zinc-blende ZnSe (F-43m), H on Se's site, charge +1, H relaxed off the site by HSE06 (partly with r²SCAN force constants) + T-matrix (remark: not checked against measurements; the defect's scattering is probably a little low; a charged defect's resonance can depend on the cell's size) → lowest-lying phonon scattering resonance frequency, phase-shift derived, sharp or broad 2.3 THz
non-crystalline In-Zn oxide of metal composition In:Zn = 1:1, O atom (bonded to 2 In and 2 Zn; 3.19 Å from the defect) at an O vacancy holding one H (charge +1; as H on metal; the missing O was bonded to 1 In and 3 Zn; nearest metals Zn at 2.0 Å, In at 2.2 Å, Zn at 2.3 Å, In at 3.0 Å and Zn at 3.1 Å) by r²SCAN (remark: such values missed their lab check; a learned potential made the glass; includes a lasting rearrangement of the glass) → C_Q(¹⁷O) 2.28 MHz, quadrupolar asymmetry parameter η$_{Q}$ 0.29
HfSi2 (Cmcm), free-standing 1.3 nm diameter [100] nanowire, 30 atoms per repeat, as Hf10Si20 by PBEsol on rescaled r²SCAN geometries (remark: not checked against measurements; partly reconstructed from the ideal cut) → formation energy per atom relative to the parent bulk crystal at 0 K 0.597 eV atom⁻¹, effective surface energy γ$_{eff}$ at 0 K (excess energy per nominal area) 1.94 J/m2
Ta-vacancy hopping along the (0001) twin boundary in WC-type TaN by GGA-PBEsol (remark: not checked against measurements) → E$_{m}$ along [11$\bar{2}$0] 3.73 eV, E$_{m}$ along [$\bar{1}$100] 3.73 eV, minimum migration barrier over directions, relative to the bulk value 1.85 eV, migration barrier in the easiest direction minus the bulk's, plus the segregation energy 0.75 eV
amorphous In-Ga-Zn-O (In:Ga:Zn = 2:1:1), O atom (bonded to 1 In, 1 Ga and 2 Zn; 3.37 Å from the defect) at an O vacancy holding one H (charge -1; as H on metal; the missing O was bonded to 1 In, 1 Ga and 1 Zn; nearest metals Zn at 1.5 Å, Ga at 1.8 Å, In at 2.0 Å, Ga at 2.7 Å and Zn at 3.5 Å) by r²SCAN (remark: such values missed their lab check; a learned potential made the glass; the structure isn't a minimum in HSE06; it may ionize in a larger cell; metals trap two of the electrons, and in HSE06 such forms are almost never as stable as charge +1) → C_Q(¹⁷O) -2.52 MHz, quadrupolar asymmetry parameter η$_{Q}$ 0.50
an antiparallel bilayer of CdI2-type CaBr2 in AbC AcB stacking, sites lettered from the bottom, anions in capitals by r²SCAN+rVV10 → perpendicular distance between facing atomic planes of neighbouring layers 3.152 Å, in-plane rigid-layer mode frequency 15.5 cm^-1, out-of-plane rigid-layer mode frequency 29.5 cm^-1
Rh(CH2CHCH2)(CO)2 adsorbed on Si-terminated MnP-type RhSi(011) (axes b < a < c) precovered with 7.6 CH3 per nm², 1.58 nm² of surface per periodic cell by rev-vdW-DF2 (remark: the search may have missed a lower arrangement of the layer; a rough estimate, and no saddle; the path's top lies elsewhere) → molecular penetration barrier of the covering layer, gas-phase reference 0.53 eV
InAlP2 (P-4m2) with Si on 12.5% of the Al sites (1.4×10²¹ cm⁻³), ordered alloy, periodic array of neutral dopants, at the undoped r2SCAN lattice, no spin-orbit coupling by TASK on r²SCAN geometries (remark: the same calculation in HSE06 missed its lab check; the sampled k-points may miss some valleys) → optical effective mass m*$_{opt}$ of the dopant-free host with as many extra electrons and a uniform neutralizing background 0.455 mₑ, unscreened ω$_{p}$ of the jellium-compensated pristine host at equal electron concentration 2.03 eV
Si(100)-(2×1), with one OH and one H on each dimer, and every OH on the same side of the row, C atom (bonded to 3 H and N; one of 4 alike) of intact adsorbed Hf(NEtMe)4, coverage 0.42 per nm² by r²SCAN ΔSCF on r²SCAN+rVV10 geometries (remark: its lab check passed, but had no case like this; the surface is metastable, as it has a lower form; at best metastable, as a reacted form is lower) → BE(C 1s) relative to E$_{vac}$ of the surface prior to adsorption (single-line experimental calibration) 289.78 eV
non-crystalline In-Zn oxide of metal composition In:Zn = 5:1, O atom (bonded to 4 In; 2.70 Å from the defect) at an O vacancy with one H 3.7 Å away (charge -1; as H on metal; the missing O was bonded to 3 In; the metals nearest to the vacant site are In at 1.9 Å, In at 2.0 Å, In at 2.4 Å, In at 2.7 Å and Zn at 4.0 Å) by r²SCAN (remark: not checked against measurements; a learned potential made the glass; the structure isn't a minimum in HSE06; it may ionize in a larger cell; metals trap two of the electrons, and in HSE06 such forms are almost never as stable as charge +1; without the cell's charged background, about 0.2 eV higher per unit of positive charge; with the core hole its sign may differ) → initial-state contribution to the O 1s binding energy shift from the average over O atoms in the defect-free film -0.16 eV, O 1s binding energy shift without final-state effects, relative to the same atom in the absence of the defect -0.20 eV
0.5 ML O(3-fold hollow)/W(110)-(2×1), N atom (in C6H18N3Ti; bonded to 2 C and Ti, and to W of the surface) of the adsorbed product of the step Ti(NMe2)4 → Ti(NMe2)3* + NMe2*, 0.88 nm⁻² coverage by PBEsol ΔSCF on r²SCAN+rVV10 geometries (remark: its lab check passed, but had no case like this; the product may have lower forms) → N 1s core-level binding energy relative to E$_{F}$ (calibrated against one experimental peak) 398.44 eV
hexagonal niobium silicide (NbSi$_{2}$) (P6$_{2}$22), substrate-free layer, 2.2 nm thick, parallel to the (0001) plane, 10-layer slab by RPBE on rescaled r²SCAN geometries (remark: this method missed its lab check on elements' work functions) → electron work function 3.93 eV